First-principles data

Calculations on TiCuAl in Amm2 with r2SCAN+D3(BJ)-ATM yield a D(E) averaged from about 0.4 eV below to about 0.4 eV above E_F of 0.513 states/eV per atom, an electron spin polarization in an energy window around E_F of -3.83 % and a largest local spin magnetic moment μ_spin of 1.179 Bohr magnetons.
Calculations on tetragonal Rb2AsOF5 in I4mm, No. 107 with PBEsol+D3(BJ) yield an electron band mass of 0.91 mₑ.
With PBEsol, we obtain for triclinic Y2Sc4AsS5 in P1, No. 1 a B_0 of 102 GPa.
With PET-OMAD-S (machine-learned potential), we obtain for a neutral Pt vacancy (site 1 of 3) in Pt3In in C2/m (32-atom cell, In-rich) a formation enthalpy of 0.5 eV.
With WC, we obtain for a (10-10) slab of hexagonal NiGe (nickel germanide) in P6/mmm, No. 191 (14.3 Å thick film) (remark: doubtful: it includes the strain energy of another functional's geometry) a surface energy γ of 1.6 J m-2.
With vdW-DF-C09, we obtain for Al_B in tetragonal LaCoBN in P4/nmm, No. 129 (site fraction 1/8) (remark: doubtful: it includes the strain energy of another functional's geometry) a substitution energy E_sub of 1.4 eV.
With MACE-MPA-0 (machine-learned potential), we obtain for cubic La6C2BiSb in Fm-3m, No. 225 a B_0 of 55 GPa.
Calculations on Ga substituting for Zn (9-fold site) in Y3Zn4Al7 in C2/m (1 in 12) with r2SCAN+SOC yield a D(E) averaged from about 0.4 eV below to about 0.4 eV above E_F of 0.334 states/eV per atom.